Computed values

## Ga$_{2}$Mg$_{2}$S$_{5}$, nanosheet
HISS results
theoretical band-gap energy: 3.1 eV

## chalcopyrite zinc silicon diarsenide
r2SCAN meta-GGA results
heat of formation: -0.3 eV/atom
expt.: formation enthalpy -92.9 kJ/mol

## La2Co2Si3Ge3 (Pmn21), 2 + 2 superlattice
GGA-PBEsol results
heat of formation: -0.7 eV/atom

## orthorhombic FeVNb (Pmmn, no. 59), SL with (m, n) = (2, 2)
r2SCAN meta-GGA results
theoretical band-gap energy: 0.0 eV

## trigonal MoTiS$_{2}$Se$_{2}$ (P3m1, no. 156)
mBEEF results
theoretical band-gap energy: 0.0 eV

## Hf2Zr2C (P4/mmm), 3 + 3 superlattice
BEEF-vdW results
heat of formation: -0.3 eV/atom

## MnWP2 (P63/mmc)
WC results
remark: doubtful: it includes the strain energy of another functional's geometry
heat of formation: -0.6 eV/atom

## Zr2SiGe (P21/c), 2 + 2 superlattice
GGA-PBEsol results
mean atomic volume: 18 A^3/atom

## MoSi2-type ZnTi$_{2}$
v2-sregTM results
theoretical band-gap energy: 0.0 eV

## trigonal Al$_{2}$AuAgS$_{4}$ (P3m1, no. 156), SL with (m, n) = (3, 3)
GGA-PBEsol results
CBM effective mass: 0.43 mₑ

## hexagonal GaInSc$_{4}$S$_{2}$ (P$\bar{6}$m2, no. 187), SL with (m, n) = (1, 1)
GGA-PBEsol results
theoretical band-gap energy: 0.0 eV

## monoclinic Al$_{2}$K$_{2}$SeS$_{3}$ (Cm, no. 8)
r2SCAN meta-GGA results
remark: doubtful
CBM effective mass: 0.41 mₑ